compound, functional, energy at the step's foot relative to the terrace [eV]
homoepitaxial Cu adatom at a close-packed step on Cu(100), RPBE, -0.321